Calculated properties

| Compound | System | Method | Remark | Initial-state chemical shift of the Zn 1s binding energy from its mean in the defect-free film [eV] | Zn 1s binding energy shift without final-state effects, relative to the same atom in the absence of the defect [eV] |
|---|---|---|---|---|---|
| a-InGaZnO4 cooled at a rate of 3 × 10¹² K/s | Zn atom (bonded to 4 O; 3.44 Å from the defect) at an O vacancy (charge 0; the missing O was bonded to 1 In, 1 Ga and 1 Zn; nearest metals Ga at 1.5 Å, Zn at 1.8 Å, In at 1.8 Å, In at 3.4 Å and Zn at 3.4 Å) | r²SCAN | not checked against measurements; a learned potential made the glass; with the core hole its sign may differ | -0.07 | 0.17 |